Simulation summary

When BiSbF₆ (Pm) is calculated with r²SCAN, of the electrons alone, at long wavelengths, the refractive index n is 1.738 and the Δn is 0.079.
When CdNa₂SiS₄ (I4̄) is calculated with r²SCAN, of the electrons alone, at long wavelengths, the refractive index n is 1.995 and the Δn is 0.017.
We ran r²SCAN, of the electrons alone, at long wavelengths on BeLiN (P2₁/c) and found that its refractive index n is 2.037 and its Δn is 0.079.
We ran r²SCAN, of the electrons alone, at long wavelengths on cubic CaRbF₃ and found that its refractive index n is 1.442 and its Δn is 0.000.
We ran r²SCAN, of the electrons alone on PbICl (Pnma) and found that its refractive index n is 2.397 and its Δn is 0.254.
When CoP₂ (P2₁/c) is calculated with PBEsol, of the electrons alone, at long wavelengths, the refractive index n is 4.835 and the Δn is 0.126.
We ran r²SCAN, of the electrons alone, at long wavelengths on Rb₃LuP₂O₈ (P3̄) and found that its refractive index n is 1.636 and its Δn is 0.039.
Measurements on BeBaF4 (phase not stated) find a refractive index of 1.461 (at 589 nm, greatest principal value). When barite-type BeBaF₄ is calculated with r²SCAN, of the electrons alone, at long wavelengths, the refractive index n is 1.485 and the Δn is 0.014.
When K₂BeC₂O₆ (C2) is calculated with r²SCAN, of the electrons alone, at long wavelengths, the refractive index n is 1.487 and the Δn is 0.080.
When Ba₇B₁₆O₃₁ (C2) is calculated with r²SCAN, of the electrons alone, at long wavelengths, the refractive index n is 1.626 and the Δn is 0.112.
When Th(CN2)2 (P4/mmm) is calculated with r²SCAN, of the electrons alone, at long wavelengths, the refractive index n is 2.164 and the Δn is 0.767.
When Ac2MgSi3O10 (P-1) is calculated with r²SCAN, of the electrons alone, at long wavelengths, the refractive index n is 1.827 and the Δn is 0.052.
We ran r²SCAN, of the electrons alone, at long wavelengths on TlK₃F₆ (Pn3̄) and found that its refractive index n is 1.434 and its Δn is 0.000.
We ran r²SCAN, of the electrons alone, at long wavelengths on Rb₃Lu₂As₃O₁₂ (R3̄c) and found that its refractive index n is 1.683 and its Δn is 0.061.
We ran r²SCAN, of the electrons alone, at long wavelengths on SnCuHoCl₆ (P3) and found that its refractive index n is 1.831 and its Δn is 0.269.
When AgNa₂As (Cmcm) is calculated with r²SCAN, of the electrons alone, at long wavelengths, the refractive index n is 3.083 and the Δn is 0.919.